Simulation summary

We ran RPBE on sodium lithium sulfide (NaLiS₂) in P6₃/mmc, no. 194 (+0.8% axial strain in the [11̄00] direction) (remark: doubtful: the differences between the cells may be largely numerical noise or rounding) and found that its hole mass (harmonic mean over directions) is 0.800 m_e.
We ran PW91 on PbSO₄ in Pmn2₁, no. 31 (remark: doubtful) and found that its hole mass (harmonic mean over directions) is 0.733 m_e.
We ran LDA on α-GaAsO4 in P3121 (+3% biaxial strain in the (11-20) plane) (remark: doubtful) and found that its hole mass (harmonic mean over directions) is 3.372 m_e.
We ran GFN1-xTB (tight binding) on an isolated sheet of TiPt₂S₂Se₄ (uniaxial strain of +2% parallel to the shortest primitive vector) and found that its hole mass (harmonic mean over directions) is 1.010 m_e, its energy relative to the unstrained cell is 1.869 meV/atom and its uniaxial stress, positive in tension is 0.827 N/m.